DFT results

- Co₃Cu₃Sb₂ (Amm2, no. 38): DFT (PBEsol) density 9.731 g/cm³, mean distance to the nearest neighbour 2.529 Å, lattice constant a 4.239 Å, lattice constant b 5.381 Å, lattice constant c 9.142 Å, mean distance from the Sb site to its 12 nearest neighbours 2.665 Å
- In₂AlSbAs₂ (P-3m1, no. 164): DFT (r2SCAN) density 6.347 g/cm³, mean distance to the nearest neighbour 2.791 Å, lattice constant a 3.950 Å, lattice constant c 10.23 Å, mean distance from the Sb site to its 6 nearest neighbours 3.061 Å
- Fe₃Ir₂PdNi₆ (Pmm2, no. 25): DFT (PBEsol) density 11.96 g/cm³, mean distance to the nearest neighbour 2.512 Å, lattice constant a 3.587 Å, lattice constant b 3.615 Å, lattice constant c 10.82 Å, mean distance from the Ir site to its 12 nearest neighbours 2.571 Å
- Pu₄As₃P (Pm-3m, no. 221), (001) in-plane biaxial strain of +1.5%: DFT (PBEsol) density 10.64 g/cm³, mean distance to the nearest neighbour 2.854 Å, shortest distance from As to its first shell of neighbours 2.854 Å, longest distance from As to its first shell of neighbours 2.902 Å, strain normal to the (001) plane -0.167 %
- MnFe₃Pt₁₂ (Im-3m, no. 229): DFT (r2SCAN) (remark: not the ground state) density 18.01 g/cm³, mean distance to the nearest neighbour 2.741 Å, lattice constant a 7.790 Å, mean distance from the Fe site to its 12 nearest neighbours 2.749 Å
- LaGd5IrSe2 (Amm2): DFT (PBEsol) density 9.611 g/cm³, mean distance to the nearest neighbour 2.956 Å, lattice constant a 3.859 Å, lattice constant b 14.26 Å, lattice constant c 8.009 Å, mean distance from the Gd site to its first shell of neighbours 3.007 Å
- Ag₅Cd₄ (I4/mmm, no. 139): DFT (PBEsol) density 10.15 g/cm³, mean distance to the nearest neighbour 2.920 Å, lattice constant a 8.843 Å, lattice constant c 4.140 Å, mean distance from the Cd site to its 12 nearest neighbours 2.945 Å
- Ti₂Pt₂Se₅Te₃ (Pm, no. 6): rev-vdW-DF2 density 7.506 g/cm³, mean distance to the nearest neighbour 2.553 Å, lattice constant a 6.140 Å, lattice constant b 3.674 Å, lattice constant c 12.59 Å, β of the conventional cell 100.2 °